Calculated properties

Crystal	Symmetry	Functional	Elastic Debye temperature [K]
Au8Ag3	C2/m	PBEsol	177.9